DFT results

[MACE-MPA-0 (machine-learned potential)] La4YLuO9 (Cm), +1% biaxial strain in the (100) plane, other dimensions held: strain energy = 1.777 meV atom⁻¹, half-trace of the in-plane stress tensor (compression negative) = 1.769 GPa
[SevenNet-l3i5 (machine-learned potential)] CsCl-type TaMo, +1.5% (111) biaxial strain: strain energy = 5.781 meV atom⁻¹, half-trace of the in-plane stress tensor (compression negative) = 3.613 GPa